formula  space group  method  pressure coefficient of the band gap dE_g/dP [meV/GPa]  theoretical volume deformation potential of the band gap a_V [eV]  theoretical derivative of the smallest direct gap with respect to ln V [eV]  bulk modulus [GPa]
C8H18Cd2Cl4N2O6  P21/c  r2SCAN+rVV10  32.3  -0.71  -0.71  21.9
WMo3Se8  P-6m2  r2SCAN+rVV10  -84.8  3.29  -1.31  38.8
C26H42N4  P-1  r2SCAN+rVV10  -46.8  0.54  0.22  11.6
(NO2)ClO4  C2/c  r2SCAN+rVV10  98.2  -2.12  -2.14  21.6